aqueous complexation reaction [Zr(OH)2(H2O)6]2+ + H4SiO4 = [Zr(H3SiO4)(OH)(H2O)6]2+ + H2O, ligand, in any protonation state: silicate / PBE0-D3(BJ)/SMD//B3LYP-D4 with 12 explicit outer waters (remark: not checked against measurements, and ωB97M-V/SMD's mean absolute error on binding constants is 1.8 log units) / base-10 logarithm of the equilibrium constant at 25 °C 4.2
reaction of [Ti(OH)4(H2O)2] with HSO4⁻ and H⁺ in water to give [TiO(SO4)(H2O)4] and H2O, ligand, in any protonation state: sulfate / PBE0-D3(BJ)/SMD//B3LYP-D4 with 12 explicit outer waters (remark: not checked against measurements, and ωB97M-V/SMD's mean absolute error on binding constants is 1.8 log units) / base-10 logarithm of the equilibrium constant at 25 °C 9.9
the aqueous equilibrium [WO2(OH)2(H2O)2] + C2H5NO2 ⇌ [WO2(C2H4NO2)(OH)(H2O)] + 2 H2O, ligand, in any protonation state: glycinate / LC-ωPBE-D3(BJ)/SMD//B3LYP-D4 with no outer waters (remark: not checked against measurements, and ωB97M-V/SMD's mean absolute error on binding constants is 8.1 log units) / base-10 logarithm of the equilibrium constant at 25 °C 5.1
complexation reaction [MoOF3(H2O)2] + HF ⇌ [MoOF3(HF)(H2O)] + H2O in aqueous medium / r²SCAN-D4/SMD//B3LYP-D4 with no outer waters (remark: not checked against measurements, and ωB97M-V/SMD's mean absolute error on binding constants is 8.1 log units) / base-10 logarithm of the equilibrium constant at 25 °C -4.7